gaseous NbCl4I was studied in ωB97X-D3(BJ), where its μ equals 0.60 D.
Within scalar-relativistic r²SCAN, an isolated neutral Ga–Cs atom pair (lowest electronic state found, positive if the Cs end is positive) is found to have a net electric dipole at a pair distance of 0.3 Å of 0.34 D, a net electric dipole at a pair distance of 0.35 Å of 0.42 D, a net electric dipole at a pair distance of 0.4 Å of 0.36 D, a net electric dipole at a pair distance of 0.45 Å of -0.29 D, a net electric dipole at a pair distance of 0.5 Å of -1.94 D and a net electric dipole at a pair distance of 0.6 Å of 1.98 D.